With rVV10, we obtain for Bi4SSe3Te2 (R3m) a formation enthalpy of -0.33 eV per atom.
Calculations on intermetallic AuAgCu (Imm2) with PBEsol yield a formation enthalpy of 0.00 eV per atom.
Calculations on NaGaSiO4 (I-4) with HSE06 yield a formation enthalpy of -2.43 eV per atom.
With r2SCAN, we obtain for FeNi₃S₄ (iron nickel sulfide) (P-43m) (remark: doubtful) a formation enthalpy of -0.48 eV per atom.
With r2SCAN, we obtain for BaZnSi (P63/mmc) a formation enthalpy of -0.47 eV per atom.
With rev-vdW-DF2, we obtain for YAgSe2 (P2/m) (remark: doubtful: it includes the strain energy of another functional's geometry) a formation enthalpy of -1.21 eV per atom.
With PBEsol, we obtain for Fr₂Na₃Cl₅ (francium sodium chloride) (C2/m) a formation enthalpy of -1.86 eV per atom.
With PBEsol+D3(BJ), we obtain for CuAuZnGeTe₄ (I-4) (remark: doubtful: it includes the strain energy of another functional's geometry) a formation enthalpy of -0.02 eV per atom.